{"compound": "IrCu₅Al₄", "space_group": "C2/m", "system": "(010) facet, thickness t = 6.0 Å", "method": "PBE", "remark": "doubtful: it includes the strain energy of another functional's geometry", "surface energy γ [J/m^2]": 1.32}
{"compound": "orthorhombic RuTe₂", "system": "(010) facet, thickness t = 16.0 Å", "method": "PBE", "remark": "doubtful: it includes the strain energy of another functional's geometry", "surface energy γ [J/m^2]": 0.94}
{"compound": "InGaTe2", "space_group": "R-3m", "system": "(11-20) surface, 6.3 Å film", "method": "PBEsol", "surface energy γ [J/m^2]": 0.40}
{"compound": "MnP-type CoP", "system": "(100) facet, thickness t = 10.0 Å", "method": "vdW-DF2", "surface energy γ [J/m^2]": 1.55}